First-principles data

With HSE06 at r2SCAN's lattice, we obtain for a nearest-neighbor F_C–Sc_Si pair in 4H-SiC (4H polytype, charge +1, Cs symmetry) a mean F–Si distance (defect F to 2 Si neighbours) of 1.883 Å.